First-principles data

The etch step *In + *PH2 + HF(g) → *In-F + PH3(g) (HF turning PH2 into PH3; once the site has reacted with 1 HF) on InP(100)-(2×2), ending in P dimers with one H each (1.39 nm² cell) was studied in r2SCAN+rVV10, where its length of the newly formed In-F bond in the product equals 2.21 Å.